InGaNAs (P3m1, No. 156), (11-20) surface plane, 7.6 Å film / PBE+D3(BJ) / ionization potential 5.11 eV
CaMgMn3O8 (Cm, No. 8) / r2SCAN / mh* (harmonic average over directions) 5.202 m_0 / largest local magnetic moment (spin contribution) 2.860 Bohr magnetons / ΔH_mix relative to Ca2Mn3O8 (C2/m) and Mg2Mn3O8 (C2/m) 19.58 meV atom⁻¹
Hf3Zr2C5 (C2/m, No. 12), Nb substitutional on Hf (site 2 of 2), 1 in 9 / PBE / electronic density of states near the Fermi level (within about 0.4 eV) 0.165 states/eV per atom
Hf4CN2 (I4/mmm, No. 139) / r2SCAN (remark: doubtful: it includes the strain energy of another functional's geometry) / E_form -1.41 eV/atom